Simulation summary

According to r2SCAN, a (101̄0)-oriented surface of ZrCuAl [P6̄2m] (thickness t = 17.0 Å) has a density of states within about 0.2 eV of the Fermi level of 0.649 states/eV per atom.
According to WC, AlB2-type tungsten diboride has a density of states within about 0.4 eV of the Fermi level of 0.437 states/eV per atom.